Calculated properties

r²SCAN+rVV10 gives Fe₂CaI₆ (space group C2/m, no. 12) (using the PbFe₂I₆ cell parameters) a largest spin moment on one atom of 3.587 μB.

BEEF-vdW predicts that Au₃Ta (space group P6̄m2, no. 187) has a density of states within about 0.2 eV of the Fermi level of 0.475 states/eV per atom, a mean Fermi velocity of 5.704 10⁵ m/s and an energy relative to the P4/mmm structure of 34.46 meV/atom.

r2SCAN gives ordered Cs₀.₂₅Rb₀.₇₅PbI₃ (space group Pm, no. 6) (remark: doubtful) a hole mass (harmonic mean over directions) of 0.900 m_e.

rVV10 gives Sb₂S₂Se (space group R3̄m, no. 166) (biaxially strained by -0.75% in the (0001) plane) (remark: doubtful) an energy relative to the unstrained cell of 0.873 meV/atom.

r2SCAN gives AlGaBAs₃ (space group P3m1, no. 156) a lattice constant a of 3.808 Å, a lattice constant c of 9.464 Å, a density of 4.642 g/cm³, a mean distance to the nearest neighbour of 2.269 Å, a shortest distance from As to its first shell of neighbours of 2.080 Å and a longest distance from As to its first shell of neighbours of 2.442 Å.

optPBE-vdW gives ordered In₀.₇₅Ga₀.₂₅TeI (space group P1, no. 1) a volume of 41 Å³/atom.

PET-OMAD-S (machine-learned potential) gives Rb₃TeF (space group Pm3̄m, no. 221) (ε_biax = +3% in the (001) plane, all other strains zero) (remark: without LO-TO splitting) a highest zone-center phonon frequency of 176 cm-1.

PBEsol predicts that AlInBa (space group I4/mmm, no. 139) has a theoretical band gap of 0.0 eV.

SevenNet-l3i5 (machine-learned potential) gives ordered Zn₀.₇₅Cd₀.₂₅S₀.₂₅Se₀.₇₅ (space group R3m, no. 160) (remark: without LO-TO splitting) a highest zone-center phonon frequency of 211 cm-1.

r2SCAN predicts that PbLaO₂Br (space group I4mm, no. 107) (biaxially strained by +1% in the (001) plane) (remark: without LO-TO splitting) has a highest zone-center phonon frequency of 423 cm-1.

PBEsol predicts that SnCd₃S₄ (space group P4/mmm, no. 123) has a formation energy of -0.5 eV/atom.

HISS+SOC predicts that MgIr2Sn2 (space group P-3m1) (-0.75% biaxial strain in the (11-20) plane) has a theoretical band gap of 0.0 eV.

HSE06 gives GaHg₂CuTe₄ (space group I4̄, no. 82) a formation energy of -0.4 eV/atom.

HSE06 predicts that B2 MnPd (space group Pm-3m) (remark: not the ground state) has a net magnetic moment of 2.4 μB/atom.

PBEsol predicts that Mg3RhGa2 (space group Immm) (+2% uniaxial strain along [100]) (remark: without LO-TO splitting) has a highest zone-center phonon frequency of 297 cm-1.

LDA gives AlB₂N₃ (space group P3m1, no. 156) (biaxially strained by -1% in the (112̄0) plane) an energy relative to the unstrained cell of 3.448 meV/atom and a mean in-plane stress, positive in tension of -7.820 GPa.